Computed values

1. monoclinic hafnium oxide (P21/c), Lu_Hf-Lu_Hf complex, charge -1, spin 1/2, about C1 symmetry, nucleus: O with 2 Hf at 2.00 to 2.12 Å and 1 Lu at 2.15 Å, 2.85 Å from the atom with the most spin: PBEsol on HSE06 geometries (remark: this charge is never the stable one) isotropic ¹⁷O hyperfine coupling a -6.55 MHz, axial ¹⁷O hyperfine coupling b (A∥ = a + 2b) -9.55 MHz, quadrupole coupling eQVzz/h of ¹⁷O -1.23 MHz, net spin on the atom (in its Voronoi cell) 0.061 electrons